DFT results

Formula, Symmetry, Case, Theory, Remark, Result
CaTi2O4-type magnesium aluminum oxide, -, -0.5% uniaxial strain parallel to [001], evGW0@r2SCAN, -, theoretical smallest direct gap 8.694 eV
Co2 La1 Si1 Sn1, "I4mm, tetragonal", -, PBEsol, -, V/N 17.7 Å3/atom
As2 Ba2 Sr1, "P-3m1, trigonal", +0.75% (0001) biaxial strain, r2SCAN, -, strain energy 0.736 meV atom⁻¹; half-trace of the in-plane stress tensor (compression negative) 0.435 GPa
L10 VPt, -, +1.5% (100) biaxial strain, HSE06, -, theoretical bandgap 0.00 eV
Cu2In2SnSb, P-4m2, -, MACE-MPA-0 (machine-learned potential), -, heat of formation 0.02 eV/atom
Au1 F5 Sr1, "P-1, triclinic", -, G0W0+BSE, -, ground-state direct-exciton binding energy 4.283 eV; 589 nm refractive index with excitonic contributions included 1.490
ZrTiFe2, P4/mmm, -, rMS-RPBEl, -, heat of formation -0.29 eV/atom
Cl1 Sb1 Se1, "C2/m, monoclinic", +1% (100) biaxial strain, rVV10, without LO-TO splitting, highest optical phonon frequency at Γ 207 cm^-1
ordered Cs0.75Rb1.25Se, "Pm, monoclinic", -, r2SCAN, -, lowest optical phonon frequency at Γ (imaginary shown as negative) 21.26 cm^-1
Cu1 Rb1 Se1, "P-6m2, hexagonal", -, r2SCAN, -, heat of formation -0.79 eV/atom
Nb1 Ni1 Si2, "P4/nmm, tetragonal", -, PBEsol, -, average DOS within approximately ±0.2 eV of the Fermi level 0.702 states/eV per atom; electron spin polarization in an energy window around EF 1.26 %; G_VRH 115.7 GPa; modulus of elasticity (Hill average) 287.5 GPa; elastic stiffness constant C11 309.9 GPa; elastic stiffness constant C12 135.4 GPa
D022 Mn3Ge, -, -, CHGNet 0.3.0 (machine-learned potential), not the ground state; without LO-TO splitting, highest optical phonon frequency at Γ 157 cm^-1
Fr1 Sc1 Te2, "P63/mmc, hexagonal", -, HSE06, without LO-TO splitting, highest optical phonon frequency at Γ 246 cm^-1
Al3 As2 B2 P3, "R3m, rhombohedral", -, HSE06, -, heat of formation -0.30 eV/atom
Cd1 Hg1 Se4 Zn2, "P3m1, trigonal", -, PET-OMat-S (machine-learned potential), -, lowest optical phonon frequency at Γ (imaginary shown as negative) 23.75 cm^-1
AgPO3, C2/m, -, PBEsol, doubtful, direction-averaged hole mass mh (harmonic mean) 1.112 mₑ
Co2 Ni1 Ru2, "P2/m, monoclinic", -2% (001) biaxial strain, r2SCAN, -, average DOS within approximately ±0.2 eV of the Fermi level 1.035 states/eV per atom; electron spin polarization in an energy window around EF -26.24 %; maximum local spin moment 2.051 μ_B; strain energy 17.27 meV atom⁻¹; half-trace of the in-plane stress tensor (compression negative) -11.71 GPa
Hf1 S6 Ti1 Zr1, "Cm, monoclinic", -1.2% uniaxial strain parallel to [010], PET-OMAD-S+D3(BJ) (machine-learned potential), without LO-TO splitting, highest optical phonon frequency at Γ 356 cm^-1
BaAgBr3, C2/m, -, PET-OMat-S (machine-learned potential), -, Debye characteristic temperature from elastic data 131.6 K
Cl6 Fr2 Na1 Tl3, "Amm2, orthorhombic", -, r2SCAN+rVV10, -, V/N 35.8 Å3/atom
Al1 Pd3, "I4/mcm, tetragonal", -, r2SCAN+SOC, -, average DOS within approximately ±0.4 eV of the Fermi level 0.518 states/eV per atom
Cu3SbS4, P-43m, +2.4% uniaxial strain along [111], WC, -, average DOS within approximately ±0.2 eV of the Fermi level 0.294 states/eV per atom
Ca1 Rh2 Sn2, "Fmmm, orthorhombic", -, HSE06, -, theoretical bandgap 0.00 eV
ordered Sr0.25Ca0.75S, "P4/mmm, tetragonal", -, PBEsol, -, static εr 12.3